With r2SCAN + spin-orbit coupling, we obtain for mobile electrons in CaBi6O20P4 [P-1, triclinic] a 900 K Seebeck coefficient when doped to 1e+18 carriers per cubic centimeter of -751 μV K⁻¹, a 900 K Seebeck coefficient when doped to 1e+19 carriers per cubic centimeter of -552 μV K⁻¹, a 900 K Seebeck coefficient when doped to 1e+20 carriers per cubic centimeter of -354 μV K⁻¹ and a 900 K Seebeck coefficient when doped to 1e+21 carriers per cubic centimeter of -152 μV K⁻¹.